Computed values

α-cristobalite SiO2(101) with 4.9 single silanols per nm², band of the antisymmetric Hf-Cl stretch of Cl bonded to Hf (mixed with the skeletal bend at Si bonded to four O; 2 modes per cell) at the reacting site after the step Si-O-H* + HfCl4 → Si-O-HfCl3* + HCl (earlier: SiCl4 binds at O-H and loses Cl as HCl, then H2O replaces the grafted group's Cl with OH, releasing HCl (three times)), 1.6 nm² cell | r²SCAN+rVV10 (remark: such values missed their lab check in r2SCAN+rVV10; the product may have lower forms; less sure, as it couples to atoms that were held) | lower end of the band's harmonic frequency range 340 1/cm | max. harmonic freq. in the band 344 1/cm